Computed values

ScPd2In2 [P-3m1], (0001) surface, 5.5 Å film by WC (remark: doubtful: it includes the strain energy of another functional's geometry) => surface energy 1.08 J/m²
Rb₂CdF₄ [I4/mmm] by LDA+SOC => hole mass (harmonic mean over directions) 0.980 m_e